{"formula": "Na on Ta's site in amorphous Ta50Si20N30", "case": "mean over sites", "xc": "PBEsol on r²SCAN geometries", "remark": "not checked against measurements; a learned potential made the glass; only 2 sites gave a value; sites were chosen for an easy hop of the host's atom", "energy barrier for hopping into an adjacent Ta vacancy [eV]": 0.45, "excess activation energy of vacancy-mediated hopping over Ta's own (hop barrier difference less vacancy binding) [eV]": -1.69}
{"formula": "amorphous InGaZnO4", "case": "O atom (neighbours Zn at 1.85 Å (which has 3 O), Zn at 1.97 Å (5 O), In at 2.09 Å (5 O); 2.97 Å from the defect) at an O vacancy (charge +2; the missing O was bonded to 2 In, 1 Ga and 1 Zn; nearest metals Zn at 2.5 Å, In at 2.5 Å, Ga at 2.7 Å, In at 2.8 Å and Zn at 3.1 Å)", "xc": "LAK ΔSCF on r²SCAN geometries", "remark": "not checked against measurements; a learned potential made the glass; without the cell's charged background, about 0.2 eV higher per unit of positive charge", "O 1s core-level binding energy shift relative to the O average in the defect-free film [eV]": -0.30}
{"formula": "interstitial hydrogen in amorphous indium gallium oxide (In:Ga = 1:1)", "case": "180-atom cell, configuration 8", "xc": "DD-PBE0", "remark": "a learned potential made the glass; the activation energy is too high, to judge by measurements", "long-range Em from the lowest-energy site in the +1 charge state [eV]": 1.64}
{"formula": "the gas-phase dissociative ionization e⁻ + WH2Cl → WHCl⁺ + H + 2 e⁻", "xc": "r²SCAN-D4//ωB97X-D3(BJ)", "remark": "not checked against measurements", "thermodynamic energy threshold E_thr at 0 K [eV]": 11.13}